Calculated properties

Q: What does hybrid DFT (HSE06) give for wurtzite AlN with Ca on 4.17% of the cation sites and Ti on 4.17% of the cation sites (stress-free, one quasi-random Al44Ca2Ti2N48 cell, single domain) (remark: the same calculation in r2SCAN+rVV10 missed its lab check)?
A: The piezoelectric constant d33 is 6.7 pm/V, the piezoelectric constant d31 is -2.7 pm/V, the piezoelectric constant d15 is -2.7 pm/V and the piezoelectric constant d33,f of a clamped film (along c) is 4.90 pm/V.